DFT results

Calculations on a neutral B vacancy (site 4 of 8) in B8PAs6Sb in Cm (32-atom cell) with HSE yield a computed E<sub>gap</sub> (HOMO-LUMO) of 0.000 eV.

Calculations on neutral Bi on the La site (Bi<sub>La</sub>) in La<sub>2</sub>BiSbTe<sub>2</sub> in P-4m2 (24-atom cell) with HSE yield a computed E<sub>gap</sub> (HOMO-LUMO) of 0.000 eV.

Calculations on Ca4Al5NiO13 in P1 (far pair) with GGA-PBEsol yield a computed E<sub>gap</sub> (HOMO-LUMO) of 1.073 eV.

Calculations on a substitutional P impurity at the Se site (P<sub>Se</sub>) in ordered CdS<sub>0.5</sub>Se<sub>0.5</sub> in P-4m2 (1 in 8) with HSE yield a computed E<sub>gap</sub> (HOMO-LUMO) of 0.000 eV.

With r2SCAN+D3(BJ)-ATM, we obtain for a neutral As vacancy defect (Vac<sub>As</sub>) (site 1 of 2) in ordered AlAs<sub>0.5</sub>Sb<sub>0.5</sub> in P3m1 (32-atom cell) (remark: doubtful: the moment doesn't fit the electron count, so bands are partly filled on this k-mesh) a computed E<sub>gap</sub> (HOMO-LUMO) of 0.000 eV.

Calculations on neutral interstitial P (P<sub>i</sub>) in tantalum diarsenide (TaAs<sub>2</sub>) in C2/m (36-atom cell) with HSE yield a computed E<sub>gap</sub> (HOMO-LUMO) of 0.000 eV.

With N12, we obtain for a substitutional vanadium impurity at the Ga site in SC16 gallium monoarsenide in Pa-3 (1 in 16) a computed E<sub>gap</sub> (HOMO-LUMO) of 0.000 eV.

With DD-RSH-CAM, we obtain for a substitutional Mg impurity at the P site (Mg<sub>P</sub>) (site 2 of 5) in beryllium diphosphide (BeP<sub>2</sub>) in C2/c (1 in 32) (remark: doubtful: the run may have ended in a false, metastable or unconverged electronic or spin state) a computed E<sub>gap</sub> (HOMO-LUMO) of 0.000 eV, a net spin magnetic moment per cell of 0.500 μ_B and a max. atomic spin moment m<sub>s</sub> of 0.040 μ_B.

With HSE06+D3(BJ), we obtain for a neutral vanadium vacancy defect (Va<sub>V</sub>) (7-fold site) in trivanadium heptaoxide (V<sub>3</sub>O<sub>7</sub>) in Pmmn (40-atom cell) a computed E<sub>gap</sub> (HOMO-LUMO) of 1.186 eV, a net spin magnetic moment per cell of 1 μ_B and a max. atomic spin moment m<sub>s</sub> of 0.906 μ_B.

With LDA, we obtain for a neutral Ge vacancy (site 3 of 4) in SnGe7 in P-4m2 (32-atom cell) a computed E<sub>gap</sub> (HOMO-LUMO) of 0.000 eV.

Calculations on a substitutional Si impurity at the Ga site (Si<sub>Ga</sub>) (site 2 of 4) in ordered GaP<sub>0.125</sub>As<sub>0.875</sub> in R3 (1 in 16) with LDA yield a computed E<sub>gap</sub> (HOMO-LUMO) of 0.000 eV.

With GGA-PBEsol, we obtain for a substitutional Ge impurity at the Al site (Ge<sub>Al</sub>) in In<sub>5</sub>AlN<sub>5</sub>As in P3m1 (1 in 4) (remark: doubtful: the moment doesn't fit the electron count, so bands are partly filled on this k-mesh) a computed E<sub>gap</sub> (HOMO-LUMO) of 0.000 eV.

Calculations on a substitutional Cd impurity at the Al site (Cd<sub>Al</sub>) (site 1 of 2) in ordered In<sub>0.75</sub>Al<sub>0.25</sub>As in Pm (1 in 4) with GGA-PBEsol yield a computed E<sub>gap</sub> (HOMO-LUMO) of 0.000 eV.

With HSE, we obtain for a substitutional Cl impurity at the F site (Cl<sub>F</sub>) (site 3 of 4) in chromium(V) fluoride (CrF<sub>5</sub>) in Pbcm (1 in 20) a computed E<sub>gap</sub> (HOMO-LUMO) of 1.986 eV, a net spin magnetic moment per cell of 4 μ_B and a max. atomic spin moment m<sub>s</sub> of 1.080 μ_B.

Calculations on a substitutional Se impurity at the Te site (Se<sub>Te</sub>) (3-fold site) in Sb<sub>4</sub>Te<sub>3</sub> in R-3m (1 in 12) with HSE yield a computed E<sub>gap</sub> (HOMO-LUMO) of 0.044 eV.

Calculations on Co substituting for Si (site 5 of 13) in Sn3Si13 in Cm (1 in 26) with HSE yield a computed E<sub>gap</sub> (HOMO-LUMO) of 0.000 eV.

Calculations on a neutral Hg vacancy defect (Vac<sub>Hg</sub>) in HgPbO<sub>3</sub> in R-3 (40-atom cell) with HSE03 (remark: doubtful: the moment doesn't fit the electron count, so bands are partly filled on this k-mesh) yield a computed E<sub>gap</sub> (HOMO-LUMO) of 0.000 eV, a net spin magnetic moment per cell of 2.25 μ_B and a max. atomic spin moment m<sub>s</sub> of 0.237 μ_B.

With HSE, we obtain for neutral Mo on the Ni site (Mo<sub>Ni</sub>) in MoNi<sub>3</sub> in Pm-3n (32-atom cell) a computed E<sub>gap</sub> (HOMO-LUMO) of 0.000 eV.

Calculations on Cl substituting for O in LaVO4 in I41/a (12.5% Cl) with r²SCAN yield a computed E<sub>gap</sub> (HOMO-LUMO) of 1.080 eV.

Calculations on Rb substituting for Fr in FrTlCl3 in R-3 (1 in 6) with PBE0-1/3 yield a computed E<sub>gap</sub> (HOMO-LUMO) of 3.579 eV.

With DD-RSH-CAM, we obtain for a substitutional Ga impurity at the Nb site (Ga<sub>Nb</sub>) in indium orthoniobate (InNbO<sub>4</sub>) in P2/c (1 in 4) a computed E<sub>gap</sub> (HOMO-LUMO) of 4.125 eV, a net spin magnetic moment per cell of 2 μ_B and a max. atomic spin moment m<sub>s</sub> of 0.889 μ_B.

With GGA-PBEsol, we obtain for a substitutional P impurity at the Te site (P<sub>Te</sub>) (site 2 of 2) in LiHTe in Pmc2<sub>1</sub> (12.5% P) (remark: doubtful) a computed E<sub>gap</sub> (HOMO-LUMO) of 0.111 eV.

With HISS, we obtain for a substitutional As impurity at the S site (As<sub>S</sub>) (site 1 of 3) in La<sub>3</sub>CrAlS<sub>7</sub> in P6<sub>3</sub> (1 in 14) (remark: doubtful: the run may have ended in a false, metastable or unconverged electronic or spin state) a computed E<sub>gap</sub> (HOMO-LUMO) of 0.000 eV.

Calculations on a substitutional Sb impurity at the Se site (Sb<sub>Se</sub>) (site 5 of 6) in Rb<sub>2</sub>ZnP<sub>2</sub>Se<sub>6</sub> in P-1 (1 in 24) with HISS yield a computed E<sub>gap</sub> (HOMO-LUMO) of 1.662 eV, a net spin magnetic moment per cell of 1 μ_B and a max. atomic spin moment m<sub>s</sub> of 0.344 μ_B.

Calculations on a substitutional In impurity at the Si site (In<sub>Si</sub>) (site 4 of 5) in ordered Sn<sub>0.1</sub>Si<sub>0.9</sub> in Cm (1 in 45) with LDA yield a computed E<sub>gap</sub> (HOMO-LUMO) of 0.000 eV.

With HISS+SOC, we obtain for a substitutional Bi impurity at the Sb site (Bi<sub>Sb</sub>) (site 2 of 2) in CaSb in R3m (1 in 16) a computed E<sub>gap</sub> (HOMO-LUMO) of 0.098 eV.

Calculations on a neutral O vacancy defect (Vac<sub>O</sub>) in HNiOF in R3m (28-atom cell) with GGA-PBEsol yield a computed E<sub>gap</sub> (HOMO-LUMO) of 0.000 eV.

Calculations on In<sub>4</sub>Ga<sub>4</sub>As<sub>3</sub>Sb<sub>5</sub> in Pmm2 with HSE yield a computed E<sub>gap</sub> (HOMO-LUMO) of 0.158 eV.

With GGA-PBEsol, we obtain for a substitutional vanadium impurity at the Si site in alpha-quartz silicon(IV) oxide (1 in 9) a computed E<sub>gap</sub> (HOMO-LUMO) of 0.125 eV.

Calculations on GaAl<sub>3</sub>B<sub>2</sub>As<sub>6</sub> in P3m1 with vdW-DF3-opt1 yield a computed E<sub>gap</sub> (HOMO-LUMO) of 0.150 eV.

Calculations on W substituting for Nb in Nb3Al2C in P4132 (1 in 12) with HSE yield a computed E<sub>gap</sub> (HOMO-LUMO) of 0.000 eV.

With rev-vdW-DF2, we obtain for Br substituting for S (next to 3 Mo) in W3MoS2Se6 in P3m1 (25% Br) a computed E<sub>gap</sub> (HOMO-LUMO) of 0.000 eV.